First-principles data

Compound  Space group  Case  Theory  Remark  Maximum spin magnetic moment on a single atom [μB]  experiment
KCrO2  P63/mmc  (11-20) surface, 7.6 Å film  PBEsol  not the ground state  2.534  -
W2V2S5Se3  P3m1  -  HSE06+D3(BJ)  -  1.148  -
KCrS2 (11-20) surface  P-3m1  5.4 Å thick layer  HSEsol  -  3.184  -
Ni2GeO4  Fd-3m  -  OFR2  -  1.590  ordered moment 2.2 μB (spinel, for Ni, neutron diffraction)